First-principles data

Formula, System, Functional, Remark, Result
"Ti(NMe2)4 adsorbed on Si(111), with one CH3 on each top Si atom", 0.87 intact molecules per nm², rev-vdW-DF2//r²SCAN+rVV10, not checked against measurements, E_ads (negative for stable adsorption) -0.49 eV
Al(CH3)ClF adsorbed on the Al-terminated Al3Ti(110) surface, -, RPBE//rev-vdW-DF2, the same calculation in rev-vdW-DF2 missed its lab check, adsorption energy (negative values indicate binding) -1.06 eV; formation energy w.r.t. Al(s) + CH4(g) + HCl(g) + HF(g) + H2(g) -2.72 eV
BuNH2 adsorbed on bare Cu2O(111), 0.81 intact molecules per nm², ωB97M-V//r²SCAN+rVV10, -, E_ads (negative for stable adsorption) -2.22 eV
MeSO3H adsorbed on bare α-MoO3(010), 0.77 intact molecules per nm², HSE06-D3//r²SCAN+rVV10, not checked against measurements, E_ads (negative for stable adsorption) -0.56 eV
SiH4 adsorbed on graphite(0001), 0.77 intact molecules per nm², RPBE-D3//r²SCAN+rVV10, not checked against measurements, E_ads (negative for stable adsorption) -0.22 eV
AlEt3 adsorbed on α-quartz SiO2(0001) with 9.7 geminal silanols per nm², 0.70 intact molecules per nm², RPBE-D3//r²SCAN+rVV10, "the same calculation in r2SCAN+rVV10 missed its lab check; counts from the monomer, though the vapour can be largely dimers", E_ads (negative for stable adsorption) -0.91 eV
WOCl2 adsorbed on Si-terminated tetragonal WSi2(112), -, optB88-vdW//rev-vdW-DF2, "the same calculation in rev-vdW-DF2 missed its lab check; some starts fell apart, so it may be short-lived", "adsorption energy (negative values indicate binding) -3.97 eV; formation energy taking W(s), HCl(g), H2O(g) and H2(g) as the reference states -2.77 eV"
TaF5 on the bare NiAl(110) surface, 1.08 intact molecules per nm², vdW-DF2, "the same calculation in r2SCAN+rVV10 missed its lab check; counts from the monomer, though the vapour can be largely dimers", E_ads (negative for stable adsorption) -1.12 eV